Simulation summary

When TaNaO3 (perovskite, Pnma) is measured, the band gap is 4.0 eV (powder, solid-state synthesis at 850 °C). With BLYP, we obtain for TaNaO3 (space group No. 148) a calculated Eg of 4.5 eV.
With PBEsol, we obtain for V_Ge^{×} (site 1 of 4) in W5Ge4Si6 (space group No. 1) (30 atoms per supercell) a DOS within ~0.4 eV of EF of 0.321 states/eV per atom.